HSE06@PBE gives a 2D form of Sn2SSe in #26 (2L) (remark: doubtful) an ionization energy of 4.6 eV.

PET-OMat-S+D3(BJ) (machine-learned potential) gives the Y2Ni2SiTe (11-20) surface in #160 (4.3 Å thick film) a surface energy of 1.4 J/m2.